Computed values

| Crystal | Symmetry | System | experiment | Theory | Remark | Result |
|---|---|---|---|---|---|---|
| Nb2CuC | P63/mmc | - | - | r2SCAN meta-GGA | - | ρ_calc 7.77 g/cm^3; formation energy with respect to competing phases 201 meV atom⁻¹; cohesive energy 6.32 eV/atom; DOS(E_F) 0.64 per eV per atom |
| CrO3 | Cmcm | - | CrO3 (orthorhombic, Ama2): formation enthalpy = -589.5 kJ/mol, or -1.527 eV/atom (298 K) | r2SCAN+rVV10 | - | enthalpy of formation -1.6 eV/atom |
| P2Si3 | C2/m | - | - | HSE06 hybrid DFT | - | calculated electronic band gap 0.6 eV |
| B2CMo | R-3m | - | - | r2SCAN meta-GGA | - | atomic volume 9 A^3/atom |
| Y3Pd4 | R-3 | - | - | r2SCAN meta-GGA | - | hyperbolic window width ΔE 0.00 eV; chroma C* 8; lightness L* 74; a* (CIE 1976 L*a*b*) 6; color coordinate b* 5; lowest plasma energy E_p over electric-field directions 2.86 eV |
| TaNbTe2I2 | Cm | gap: G0W0, wavelength: 1064, thickness: 500 | - | an independent-particle absorption spectrum (r2SCAN+rVV10, shifted to G0W0's gap) | on G0W0's gap | optical absorption coefficient α at 1064 nm 4.04 per μm; real part of the complex refractive index at 1064 nm 2.81; 1064 nm birefringence 0.451 |
| LiS2Sb | P4_12_12 | - | - | r2SCAN+rVV10 | - | ρ_calc 3.90 g/cm^3; cohesive energy 3.42 eV/atom |
| Ba3O2Te | Immm | - | - | r2SCAN, of the electrons alone | - | n 2.146; linear birefringence 0.127 |